Calculations on the reaction O-MoCl4* + H2O2 → O-MoCl3(OOH)* + HCl (co-reactant's ligand exchange; following O-H* + MoCl5 → O-MoCl4* + HCl; the grafted Mo is bonded to one O of the surface) on α-cristobalite SiO2(101) with single silanols (one OH per surface Si) at 4.9 per nm² (1.63 nm² cell) with transition-state theory on HSE06-D3(BJ)//r2SCAN+rVV10 with a ωB97M-V cluster correction (remark: r2SCAN+rVV10 missed its lab check on barriers; a lower path may exist; the products lie above the transition state; the saddle may be that of another motion) yield a log10 of the rate constant of crossing the barrier in s⁻¹ (from the adsorbed state, 300 °C) of 6.2 and a log10 of the rate constant of crossing the barrier in s⁻¹ (from the adsorbed state, 400 °C) of 7.4.

With r2SCAN+rVV10, we obtain for the reaction Si-O + H2S → Si-SH + H-O of one molecule with one Si-O bond in BPSG dielectric containing three boron and two phosphorus atoms per 14 silicon atoms (represented by Si28B6P4O75) (at one 1.6 Å bond picked for a low product, with the attacked Si bonded to 4 O, and the leaving O to 1 B and 1 Si at an angle of 140° to the bond, in the product) (remark: the glass is a bond-switching model) a distance from the attacked Si to the leaving O of 4.94 Å, a distance from the attacked Si to the molecule's S of 2.10 Å, a distance from the molecule's S to the transferred H of 3.72 Å and a distance from the leaving O to the transferred H of 0.99 Å.

Calculations on the N-for-O substitution in amorphous Ga-Zn oxide with 1 Ga to every 1 Zn (at an O site originally bonded to Ga at 1.85 Å, Ga at 1.86 Å, Ga at 1.87 Å) with HSE06 (relaxed in HSE06) (remark: a learned potential made the glass; not checked against measurements, and a related check on crystals missed; one site in one model) yield an effective correlation energy U of 0.18 eV.

With r2SCAN ΔSCF on r2SCAN+rVV10 geometries, we obtain for an I atom (in H2ISi; bonded to Si) of reacted SiH2I2 (split into H2ISi (on As) and I (on Ga)) on clean (110)-oriented GaAs surface (coverage 0.74 per nm²) (remark: not checked against measurements; other products may be lower) a core-level I 3d5/2 binding-energy shift (relative to I bonded to Si in gaseous SiH2I2) of -1.17 eV, an initial-state part of the I 3d5/2 shift (relative to I bonded to Si in gaseous SiH2I2) of 0.81 eV and a final-state (screening) part of the I 3d5/2 shift (relative to I bonded to Si in gaseous SiH2I2) of -1.98 eV.

Calculations on a Zn substitutional on Al neighboring H in an interstitial position (Zn_Al–H_i) in α-aluminum oxide (charge +1, spin 1/2, about C1 symmetry, nucleus: O with 4 Al at 1.88 to 2.04 Å, 2.45 Å from the atom with the most spin) with HSE06 yield a net p spin on the atom (in its PAW sphere) of 0.146 electrons.

With LDA on r2SCAN+rVV10 geometries, we obtain for (001)-oriented polar orthorhombic HfO2 (space group Pca2_1) between short-circuited (110)-oriented molybdenum electrodes (8 cation planes thick, bcc Mo strained to fit the film, abrupt single-domain model, polarization counted from cubic fluorite, with 1/2 O added and 1/2 H added for each outermost cation at its top interface, polarized away from the top interface) (remark: not checked against measurements; includes any change in the interface's reconstruction) an energy change from the stoichiometric interface (relative to O2 and H2 at 0 K, uncorrected) of -5.03 eV per OH added.

Calculations on gaseous Zr(C11H20N3)(iPr-guan)(NMe2)2 (C11H20N3 has SMILES CC(C)(C)n1ccn(C(C)(C)C)c1=[N-]) (from the crystal with space group P212121, 4 formula units per primitive cell, hypothetical packing copied from the Ti analogue) with rev-vdW-DF2 yield a dipole moment of 4.69 D and a mean Zr-N bond length of 2.162 Å.

With LDA, we obtain for the antipolar Pbca phase of ZrO2 with uncompensated oxygen vacancies at 1.56% of the oxygen sites (clamped to the polar phase's (111) plane at -2% biaxial strain, in its own lowest orientation, Zr32O63 cell) (remark: not checked against measurements) an energy relative to the polar Pca21 film of -20.5 meV per formula unit.

Calculations on the reaction Rh(C2H4)2(Cp)* + O* → Rh(C2H4)2* + cyclo[CH(O)CHCHCHCH]* on Rh(100) with harmonic transition-state theory on r2SCAN+rVV10//rev-vdW-DF2 (remark: the same calculation in rev-vdW-DF2 missed its lab check on barriers; an adsorbate's ring lies on the surface, and has nearly left its metal; the saddle is only one stage's, and another may be higher; DFT didn't follow the whole path) yield a log10 of the forward rate constant in s⁻¹ (200 °C, per site at unit coverages) of -3.0, a log10 of the forward rate constant in s⁻¹ (300 °C, per site at unit coverages) of -0.5 and a log10 of the forward rate constant in s⁻¹ (400 °C, per site at unit coverages) of 1.3.

With rev-vdW-DF2 on r2SCAN+rVV10 geometries, we obtain for one N2 molecule in glassy InGaZnO4 (at one cell's lowest site, centred 2.47 Å from the nearest atom of the undisturbed glass, closest contact N to Zn 2.47 Å) (remark: not checked against measurements; a learned potential made the glass) a solution energy (from the free gas, negative if bound) of 0.62 eV.

With RPBE//rev-vdW-DF2, we obtain for the surface reaction CH3CH2OH(ads) → CH2CH2OH(ads) + H(ads) on Mo(110) precovered with 2.3 ethylcyclopentadienyl groups per nm² (1.75 nm² cell) (remark: it binds differently on the clean surface; the clean surface's cell may differ in width) an energy of the transition state less that on the clean surface, both relative to the gas of 0.99 eV.

With PBEsol ΔSCF on HSE06 geometries, we obtain for a C atom (bonded to 1 C at 1.57 Å and 3 Si at 1.92 to 1.94 Å; 1.7 Å from the defect's centre; 5.9 Å into the 4H-SiC from the interface at the C face (000-1) of 4H-SiC) at a Si vacancy (charge +1; spin moment 1 μB; 6.4 Å into the 4H-SiC from the interface at the C face (000-1) of 4H-SiC) in a stack of SiO2/4H-SiC (polar faces) (remark: atoms' shifts narrowly missed their lab check; one small model of the interface; the mean of any spin-split line; atoms move off their sites) a core-level C 1s binding-energy shift (relative to the mean line inside the 4H-SiC without the defect) of 1.06 eV.

Calculations on an O atom (neighbours Ga at 1.90 Å (which has 4 O), Zn at 1.98 Å (4 O), Zn at 2.05 Å (4 O), Zn at 2.10 Å (4 O); 1.75 Å from the defect) at an O vacancy (charge +2; the missing O was bonded to 2 Ga and 2 Zn; nearest metals Ga at 1.8 Å, Zn at 2.3 Å, Zn at 2.6 Å, Ga at 2.6 Å and Zn at 3.0 Å) in amorphous Ga-Zn-O with Ga:Zn = 2:1 (1 eV broadening, energy scale calibrated to ZnO's measured peak) with LAK with a full core hole on r2SCAN geometries (remark: not checked against measurements; a learned potential made the glass; includes a lasting rearrangement of the glass) yield a peak cross-section of the O K-edge absorption (1st of 3 peaks) of 0.98 Mb, a peak cross-section of the O K-edge absorption (2nd of 3 peaks) of 0.97 Mb and a peak cross-section of the O K-edge absorption (3rd of 3 peaks) of 0.50 Mb.

Calculations on a Co substitutional on Y (Co_Y) in cubic yttria (Ia-3) (charge -2, spin 1, on the Y site with 6 O at a mean 2.28 Å, about C1 symmetry, nucleus: Y with 6 O at 2.21 to 2.36 Å, 3.26 Å from the atom with the most spin) with PBEsol on HSE06 geometries yield a net spin on the atom (in its Voronoi cell) of -0.024 electrons.

Calculations on Cl on O's site next to La on Zr's site in monoclinic ZrO2 (P21/c) (charge -1, spin 1/2, on the O site with 3 Zr at a mean 2.09 Å, about C1 symmetry, nucleus: Zr with 7 O at 2.06 to 2.30 Å, 3.09 Å from the atom with the most spin) with PBEsol on HSE06 geometries (remark: hardly checked against measurements for such a metal; much of the isotropic part may be the PAW potential's error; the isotropic part is numerically unsure by about 3 MHz; the orbital term is left out, and may be large; the isotropic part lacks core polarization) yield an isotropic ⁹¹Zr hyperfine coupling a of 23.7 MHz.

With r2SCAN, we obtain for a Zn atom (bonded to 4 O; 3.11 Å from the defect) at interstitial H (charge -1; as H on metal; nearest metals In at 1.9 Å, In at 2.0 Å, Zn at 2.8 Å, In at 2.9 Å and Zn at 3.1 Å) in amorphous In-Zn-O with In:Zn = 1:2 (remark: such values missed their lab check; a learned potential made the glass; usually not the lowest form at this charge) a quadrupole coupling C_Q of ⁶⁷Zn of 20.5 MHz and a field-gradient asymmetry η of 0.83.

With PBEsol ΔSCF on r2SCAN+rVV10 geometries, we obtain for a surface Hf atom (bonded to 6 O, and to F of the adsorbate; 3.1 Å below the adsorbate-free surface's top heavy atom) beside reacted CF2 (turned into CHF2 (with H from the slab, on Hf and O)) on amorphous HfO2 with 6.7 OH per nm² (coverage 0.84 per nm²) (remark: its lab check passed, but had no case like this; one small patch, and a learned potential made the glass; its calibration, in a metal, may not carry over; other products may be lower; less sure for a transition metal in a compound) a core-level Hf 4f7/2 binding energy (from the vacuum level of the adsorbate-free surface, calibrated to one measured line) of 20.77 eV.

Calculations on interstitial-type O defect near the boundary of non-crystalline HfO2 on non-crystalline SiO2 (1.3 Å into the amorphous HfO2 from interface 1, bonded to 3 Hf at charge +1, bonded to 1 Hf + 1 Si at charge -2) with HISS (remark: one site in one model; shallow levels aren't counted; includes a wider rearrangement of the stack; the defect moves or rebonds away from this site; its depth differs with its charge) yield a stable charge with the Fermi level at the VBM of amorphous HfO2 of 1 e and a stable charge with the Fermi level at the CBM of amorphous HfO2 of -2 e.

Calculations on interstitial Mg in InAl3P4 (P-43m) (an ordered alloy) with r2SCAN with HSE06 band edges (remark: a lower state may be missing; a further charge may be stable; the guest may have taken a host atom's site) yield a lowest stable charge of 0.00 e.

With r2SCAN, we obtain for B on C's site next to Cl on C's site in 4H-SiC (P63mc) (4H polytype, charge 0, on the C site with 4 Si at 1.88 to 1.90 Å and the C site with 4 Si at 1.89 Å) (remark: such values missed their lab check; the frozen core may make Si's shifts 10 to 20% too large) an initial-state Si 2p binding-energy shift from the perfect crystal (one atom 1.4 Å from the defect's centre) of 0.20 eV, an initial-state Si 2p binding-energy shift from the perfect crystal (one atom 2.3 Å from the defect's centre) of 0.99 eV, an initial-state Si 2p binding-energy shift from the perfect crystal (mean over 2 atoms 2.5 Å from the defect's centre) of -0.49 eV, an initial-state Si 2p binding-energy shift from the perfect crystal (one atom 3.3 Å from the defect's centre, the lower in value of 2 sorts there) of -0.46 eV, an initial-state Si 2p binding-energy shift from the perfect crystal (one atom 3.3 Å from the defect's centre, the higher in value of 2 sorts there) of 1.00 eV and an initial-state Si 2p binding-energy shift from the perfect crystal (one atom 3.7 Å from the defect's centre) of -0.59 eV.

With r2SCAN on HSE06 geometries, we obtain for a B substitutional on Mg neighboring a Ti substitutional on Mg (B_Mg–Ti_Mg) in MgO (magnesia) (charge +2, spin 1/2, about C1 symmetry, nucleus: O with 5 Mg at 2.09 to 2.16 Å and 1 Ti at 2.10 Å, 2.1 Å from the atom with the most spin) (remark: in a test radical the isotropic part was over 25% off the all-electron value) an isotropic ¹⁷O hyperfine coupling a of -2.74 MHz and an axial ¹⁷O hyperfine coupling b (A∥ = a + 2b) of -3.74 MHz.

With HSE06-D3(BJ)//r2SCAN+rVV10, we obtain for the ligand transfer F* + SiCl4 → Cl* + SiFCl3, which hands Cl to the added Zr atom (originally bonded to 6 F; already with 2 Cl in place of as many F) on (100) surface of β-ZrF4 with one ZrF4 unit added (1.54 nm² cell) (remark: not checked against measurements; the product has a lower form) a reaction energy (from the separated reactants to the separated products) of 0.35 eV and a desorption energy of the gaseous product of 0.49 eV.

With r2SCAN-D4/SMD//B3LYP-D4, we obtain for the aqueous cleavage of the Ge-O bond of Ge(GeH3)3-OH (a cluster model of germanium) by acid hydrolysis with H3O⁺ (3 further explicit waters, etchant at 1 mol/L, associative path) (remark: this method missed its lab check; the vibrations don't confirm a saddle) a Gibbs energy barrier at 25 °C (largest rise from the reactants or any minimum reached first) of 30.9 kJ/mol and a log10 of the Eyring rate per bond in s⁻¹ (25 °C, 1 mol/L of etchant) of 7.4.

Calculations on gaseous SiH2(NHtBu)2 (name: bis(tert-butylamino)silane (BTBAS)) with binary-encounter-Bethe (BEB) theory on G0W0 levels//ωB97X-D3(BJ) (remark: not checked against measurements) yield an electron energy at the peak of the ionization cross section of 72 eV.

With HISS + one-dimensional multiphonon theory with HSE06 coupling, we obtain for a P substitutional on Si neighboring O in an interstitial position (P_Si–O_i) in β-silicon nitride (net spin 0 μB at charge +1 and 1 μB at charge 0, in a metastable form at charge 0) (remark: the pair isn't bound at some charges; the carrier changes its orbital on the way; from an extrapolated curve; near or past the s-wave limit, so it only shows fast capture; such values missed their lab check badly, and real capture can be far faster) a direct multiphonon capture cross-section at 300 K (electron capture at charge +1) of 5.1e-13 cm².

Calculations on an O atom (bonded to 4 In; 2.63 Å from the defect) at an O vacancy (charge 0; the missing O was bonded to 4 In; nearest metals In at 1.6 Å, In at 2.2 Å, In at 2.2 Å, In at 2.6 Å and In at 3.6 Å) in amorphous In-Ga oxide (In:Ga = 2:1) with r2SCAN (remark: such values missed their lab check; a learned potential made the glass) yield a quadrupole coupling C_Q of ¹⁷O of -1.58 MHz and a field-gradient asymmetry η of 0.69.

With HSE06, we obtain for a Ge vacancy neighboring H in an interstitial position (V_Ge–H_i) in alpha-quartz germania (P3121) (charge 0, spin 1/2, about C1 symmetry, nucleus: Ge with 4 O at 1.73 to 1.78 Å, 1.78 Å from the atom with the most spin) (remark: the isotropic part lacks core polarization) an isotropic ⁷³Ge hyperfine coupling a of 24.4 MHz and an axial ⁷³Ge hyperfine coupling b (A∥ = a + 2b) of 0.48 MHz.

With LAK on r2SCAN geometries, we obtain for an O atom (bonded to 3 In and 1 Ga; 3.14 Å from the defect) at interstitial H (charge -1; as a hydroxyl; nearest metals Ga at 2.4 Å, Zn at 2.6 Å, In at 2.8 Å, Ga at 3.0 Å and Ga at 3.1 Å) in a-InGaZnO (In:Ga:Zn = 2:3:1) (remark: such values missed their lab check; a learned potential made the glass; metals trap two of the electrons, and in HSE06 such forms are almost never as stable as charge +1; includes a lasting rearrangement of the glass) a quadrupole coupling C_Q of ¹⁷O of 1.42 MHz.

With LAK ΔSCF on r2SCAN geometries, we obtain for an O atom (neighbours Ga at 1.82 Å (which has 4 O), Zn at 1.87 Å (3 O), Zn at 1.90 Å (4 O); 2.38 Å from the defect) at an O vacancy holding two H (charge 0; as two H on metals; the missing O was bonded to 1 Ga and 3 Zn; nearest metals Zn at 1.7 Å, Zn at 2.0 Å, Ga at 2.3 Å, Zn at 2.9 Å and Ga at 3.2 Å) in amorphous In-Ga-Zn oxide (In:Ga:Zn = 1:3:2) (remark: not checked against measurements; a learned potential made the glass) a core-level O 1s binding-energy shift (relative to its element's mean in the defect-free film) of -1.16 eV.

With r2SCAN + Landauer transport, we obtain for the N-terminated rock-salt TaN(111) / MnP-type NiSi(010) junction (listed from the bottom up, matched at 10:3 surface cells, strained by up to 1.7%, each crystal's close-packed rows turned from the last one's by 7°) (remark: this method missed its lab check on sharp joins of pure metals; an idealized interface; a form of nearly equal energy has another resistance; a layer is distorted or partly rebuilt) a specific resistance of 4.88 fΩ m², a mean electron reflection probability (incident from the upper NiSi) of 70.0 % and a Landauer conductance per area of 0.1641 ×10¹⁵ S/m².

Calculations on an O atom (bonded to 2 In and 1 Ga; 2.41 Å from the defect) at interstitial H (charge -1; as a hydroxyl; nearest metals Ga at 2.4 Å, Ga at 2.4 Å, Ga at 2.5 Å, In at 2.6 Å and Ga at 2.8 Å) in a-InGaZnO (In:Ga:Zn = 1:4:1) with LAK on r2SCAN geometries (remark: such values missed their lab check; a learned potential made the glass; metals trap two of the electrons, and in HSE06 such forms are almost never as stable as charge +1; includes a lasting rearrangement of the glass) yield a quadrupole coupling C_Q of ¹⁷O of 4.83 MHz.

With harmonic transition-state theory on r2SCAN+rVV10//rev-vdW-DF2, we obtain for the reaction MoF5* + SiCl3* → MoF4* + SiCl3F* on Si-terminated Mo5Si3(110) (remark: the same calculation in rev-vdW-DF2 missed its lab check on barriers; a much lower path may exist; further bonds break past the saddle) a log10 of the forward rate constant in s⁻¹ (200 °C, per site at unit coverages) of -4.1, a log10 of the forward rate constant in s⁻¹ (300 °C, per site at unit coverages) of -1.1, a log10 of the forward rate constant in s⁻¹ (400 °C, per site at unit coverages) of 1.0 and a log10 of the backward rate constant in s⁻¹ (300 °C, per site at unit coverages) of 2.4.